First-principles data

compound  space group  system  theory  remark  result
Co2AsSb  Cm  -  LAK  -  D(E) averaged from about 0.4 eV below to about 0.4 eV above E_F 0.575 states/eV per atom
TiCoK2O4  Pmm2  under 12 GPa pressure  DFT (PBE)  doubtful  D(E) averaged from about 0.2 eV below to about 0.2 eV above E_F 0.169 states/eV per atom; spin polarization P close to the Fermi level 0.18 %; largest on-site spin moment 0.231 μ_B
TiZr3S4Se4  P3m1  -  r2SCAN0  doubtful: the step to a band edge, which was taken from another method's bands, may not hold here  calculated energy gap 1.66 eV
SnTi2Sr2BaO9  P3m1  (11-20)-plane biaxial strain: +3%  rigid-ion Morse (force field)  -  energy relative to the unstrained structure 22.23 meV atom⁻¹; half-trace of the in-plane stress tensor (compression negative) 8.890 GPa
PbFCl-type lanthanum oxide chloride  -  -  WC  -  average electron effective mass 0.84 m_0
HfTiO4 (hafnium titanate)  R-3m  under 20 GPa pressure  DFT (PBE)  -  harmonic average of the effective mass of holes over crystal directions 0.636 m_0
Heusler AlCu2Zr  -  -  DFT (PBE)  -  C44 63.76 GPa; Voigt-Reuss-Hill Poisson ratio ν_VRH 0.337; longitudinal sound velocity v_l (polycrystalline) 5.360 km s⁻¹; shear sound speed (polycrystalline) 2.659 km s⁻¹; Debye temperature (elastic) 358.1 K
W2Ta3  Fmmm  on the lattice of W2Mo3  DFT (PBEsol)  -  minimum optical phonon frequency ω_min at the Γ point (imaginary modes negative) 77.00 cm⁻¹